DFT results

Task: estimate the r²SCAN result for CaGe2NbO7 (C2).
Answer: rms displacement at 298 K (Ca, a) 0.106 Å, rms displacement at 298 K (Ca, b) 0.083 Å, rms displacement at 298 K (Ca, c) 0.146 Å, rms displacement at 298 K (Ge, a) 0.069 Å, rms displacement at 298 K (Ge, b) 0.073 Å and rms displacement at 298 K (Ge, c) 0.071 Å

Task: estimate the r²SCAN+U+rVV10 result for Mn3PtO8 (R-3m).
Answer: rms displacement at 298 K (Mn, c) 0.088 Å, rms displacement at 298 K (Mn, perpendicular to c) 0.055 Å, rms displacement at 298 K (Pt, c) 0.080 Å, rms displacement at 298 K (Pt, perpendicular to c) 0.050 Å, rms displacement at 298 K (O, c) 0.088 Å and rms displacement at 298 K (O, perpendicular to c) 0.070 Å

Task: estimate the r²SCAN+U result for Sr2MnMoO6 (I4/m).
Answer: rms displacement at 298 K (O, c) 0.099 Å and rms displacement at 298 K (O, perpendicular to c) 0.093 Å

Task: estimate the r²SCAN+rVV10 result for V3WSe8 (Cm, No. 8).
Answer: rms displacement at 298 K (Se, a) 0.091 Å, rms displacement at 298 K (Se, b) 0.081 Å and rms displacement at 298 K (Se, c) 0.081 Å

Task: estimate the r²SCAN+rVV10 result for CoCrSe2 (Pmm2, No. 25).
Answer: rms displacement at 298 K (Se, a) 0.102 Å, rms displacement at 298 K (Se, b) 0.101 Å and rms displacement at 298 K (Se, c) 0.109 Å

Q: What does r²SCAN give for CaBiO3 (R3)?
A: The rms displacement at 298 K (Ca, c) is 0.090 Å, the rms displacement at 298 K (Ca, perpendicular to c) is 0.080 Å, the rms displacement at 298 K (Bi, c) is 0.071 Å, the rms displacement at 298 K (Bi, perpendicular to c) is 0.077 Å, the rms displacement at 298 K (O, c) is 0.097 Å and the rms displacement at 298 K (O, perpendicular to c) is 0.091 Å.

Task: estimate the r²SCAN+U result for Mg2FeIrO6 (R3, No. 146).
Answer: rms displacement at 298 K (Mg, c) 0.075 Å, rms displacement at 298 K (Mg, perpendicular to c) 0.070 Å, rms displacement at 298 K (Fe, c) 0.066 Å, rms displacement at 298 K (Fe, perpendicular to c) 0.064 Å, rms displacement at 298 K (Ir, c) 0.052 Å and rms displacement at 298 K (Ir, perpendicular to c) 0.050 Å

Q: What does r²SCAN give for Co3Ir2 (C2/m, No. 12)?
A: The rms displacement at 298 K (Co, a) is 0.066 Å, the rms displacement at 298 K (Co, b) is 0.068 Å, the rms displacement at 298 K (Co, c) is 0.068 Å, the rms displacement at 298 K (Ir, a) is 0.064 Å, the rms displacement at 298 K (Ir, b) is 0.061 Å and the rms displacement at 298 K (Ir, c) is 0.060 Å.

Task: estimate the r²SCAN result for Na2Ti6O13 (C2/m).
Answer: rms displacement at 298 K (Na, a) 0.143 Å, rms displacement at 298 K (Na, b) 0.169 Å, rms displacement at 298 K (Na, c) 0.294 Å, rms displacement at 298 K (Ti, a) 0.071 Å, rms displacement at 298 K (Ti, b) 0.064 Å and rms displacement at 298 K (Ti, c) 0.069 Å

Q: What does r²SCAN give for Cu2CdSiSe2S2 (Fmm2, No. 42)?
A: The rms displacement at 298 K (Cu, a) is 0.135 Å, the rms displacement at 298 K (Cu, b) is 0.125 Å, the rms displacement at 298 K (Cu, c) is 0.136 Å, the rms displacement at 298 K (Cd, a) is 0.122 Å, the rms displacement at 298 K (Cd, b) is 0.119 Å and the rms displacement at 298 K (Cd, c) is 0.137 Å.

Q: What does r²SCAN give for Ge2B2O5 (P1, No. 1)?
A: The rms displacement at 298 K (O, a) is 0.100 Å, the rms displacement at 298 K (O, b) is 0.101 Å and the rms displacement at 298 K (O, c) is 0.083 Å.

Task: estimate the r²SCAN result for CsAs4F13 (I-4, No. 82).
Answer: rms displacement at 298 K (Cs, c) 0.146 Å, rms displacement at 298 K (Cs, perpendicular to c) 0.212 Å, rms displacement at 298 K (As, c) 0.166 Å, rms displacement at 298 K (As, perpendicular to c) 0.155 Å, rms displacement at 298 K (F, c) 0.202 Å and rms displacement at 298 K (F, perpendicular to c) 0.202 Å

Q: What does r²SCAN+rVV10 give for AgCuZnGeTe4 (I-4)?
A: The rms displacement at 298 K (Ge, c) is 0.105 Å, the rms displacement at 298 K (Ge, perpendicular to c) is 0.108 Å, the rms displacement at 298 K (Te, c) is 0.112 Å and the rms displacement at 298 K (Te, perpendicular to c) is 0.116 Å.

Task: estimate the r²SCAN result for CaNbSi2O7 (C2, No. 5).
Answer: rms displacement at 298 K (Ca, a) 0.090 Å, rms displacement at 298 K (Ca, b) 0.075 Å, rms displacement at 298 K (Ca, c) 0.122 Å, rms displacement at 298 K (Nb, a) 0.058 Å, rms displacement at 298 K (Nb, b) 0.059 Å and rms displacement at 298 K (Nb, c) 0.063 Å

Task: estimate the r²SCAN+rVV10 result for BaAg2SiSe3S (P1, No. 1).
Answer: rms displacement at 298 K (S, a) 0.098 Å, rms displacement at 298 K (S, b) 0.126 Å and rms displacement at 298 K (S, c) 0.116 Å

Q: What does r²SCAN give for Cu2MnGeTe2S2 (C2)?
A: The rms displacement at 298 K (S, a) is 0.100 Å, the rms displacement at 298 K (S, b) is 0.102 Å and the rms displacement at 298 K (S, c) is 0.103 Å.